compound; symmetry; case; functional; result
PbZn5Te6; P3m1; -; r2SCAN; "lattice parameter a 4.352 Å; unit-cell edge length c 22.71 Å; density 5.793 g/cm3; ⟨dNN⟩ 2.685 Å"
La4Al2O; I4/mmm, #139; using the La4In2O cell parameters; r2SCAN; bulk modulus K 47 GPa
Al6Se5S; P3m1, #156; -; rev-vdW-DF2; "C33 34.65 GPa; C44 8.95 GPa; Poisson's ratio (Voigt–Reuss–Hill average) 0.249; hole eff. mass (directional harmonic avg.) 0.454 m_e"
Sc5MnPd4; P4/mmm, #123; -; r2SCAN; "density of states N(E) averaged over approximately EF ± 0.2 eV 0.762 states/eV per atom; spin polarisation in the vicinity of the Fermi level -19.00 %; G_VRH 41.77 GPa; E_VRH 110.2 GPa; C11 159.9 GPa; C12 68.57 GPa"
H2GaCl5; P1, #1; -; PBEsol+D3(BJ); computed band gap Eg 4.3 eV
V3Se2Te4; P3m1, #156; without spin polarization; MGGAC; density of states N(E) averaged over approximately EF ± 0.2 eV 1.135 states/eV per atom
BaCoS2O8; R-3, #148; -; r2SCAN; ΔHf -2.0 eV/atom
Sc2Cu6Ge; C2/m; at 6 GPa; r2SCAN; atomic volume 14 Å3/atom